## LiScF4 in I41/a, (001) surface, 12.5 Å film
DFT-LDA results
calculated bandgap energy: 6.0 eV

## MgZnO2 in P-4m2, (100) surface, 4.9 Å film
DFT-LDA results
calculated bandgap energy: 1.8 eV
measured: Mg0.5Zn0.5O (alloy): band gap = 4.5 eV (film)

## trigonal CrMoCN in P3m1, no. 156, (11-20) surface plane, slab thickness = 4.2 Å
DFT-LDA results
calculated bandgap energy: 0.0 eV

## tetragonal Ti-Ni-Ag-Al compound Ti3NiAgAl in I4/mmm, no. 139
HSEsol results
calculated bandgap energy: 0.0 eV

## monoclinic ordered In0.75Ga0.25VO4 in C2, no. 5
HSE results
calculated bandgap energy: 3.1 eV

## CaAl2Si2-type BaMg2As2 in P-3m1, no. 164, (11-20) surface plane, slab thickness = 8.9 Å
r²SCAN+rVV10 results
calculated bandgap energy: 1.7 eV

## Ni4Au2Sn7 in C2/m, (100) surface, 13.2 Å film
HSE results
calculated bandgap energy: 0.0 eV

## tetragonal Pt-Cu compound Pt2Cu in I41/amd, no. 141
HSE results
calculated bandgap energy: 0.0 eV

## tetragonal PbSn2SSe2 in I4/mmm, no. 139, (110) surface plane, slab thickness = 14.8 Å
vdW-DF3-opt1 results
remark: doubtful: the gap is so narrow that the bands may be crossed or inverted
calculated bandgap energy: 0.1 eV

## orthorhombic ordered Cd0.2Hg0.8S0.2Se0.8 in Imm2, no. 44
HSE12s results
calculated bandgap energy: 0.3 eV

## Sc4FeRh3 in I4/mmm, (100) surface, 6.7 Å film
r²SCAN results
calculated bandgap energy: 0.0 eV

## orthorhombic yttrium lutetium oxide YLuO3 in Pnma, no. 62
HSEsol results
calculated bandgap energy: 6.1 eV

## trigonal Na3InCl6, (0001) surface plane, slab thickness = 6.2 Å
GW (G0W0@PBE) results
calculated bandgap energy: 7.6 eV

## Hg3Zn2Te5 in C2, (100) surface, 20.0 Å film
HISS results
calculated bandgap energy: 1.6 eV

## Na4TlI5 in Immm
HSEsol results
calculated bandgap energy: 3.7 eV

## Cd5S2Se2Te in Cm, (010) surface, 4.3 Å film
HISS results
calculated bandgap energy: 3.2 eV

## rhombohedral Ca-Rh-Ag compound Ca4RhAg3 in R-3m, no. 166, (10-10) surface plane, slab thickness = 7.3 Å
HSEsol results
calculated bandgap energy: 0.0 eV

## monoclinic BaAs2P in C2/m, no. 12, (001) surface plane, slab thickness = 4.5 Å
HSE results
calculated bandgap energy: 0.8 eV

## TaIr3 in R-3m, (0001) surface, 17.8 Å film
HSE results
calculated bandgap energy: 0.0 eV

## monoclinic Sb6S2Te7 in C2/m, no. 12, (110) surface plane, slab thickness = 8.2 Å
HSE12 results
calculated bandgap energy: 1.2 eV

## ZrSc2Sn in P4/mmm
HSE results
calculated bandgap energy: 0.0 eV

## orthorhombic ordered CuInSe1.25S0.75 in Imm2, no. 44
HSE results
calculated bandgap energy: 0.9 eV

## monoclinic V-W-Cr compound V3WCr in C2/m, no. 12, (110) surface plane, slab thickness = 8.7 Å
HSE results
calculated bandgap energy: 0.0 eV

## hexagonal tantalum molybdenum nitride TaMoN2 in P-6m2, no. 187
HSE results
calculated bandgap energy: 0.0 eV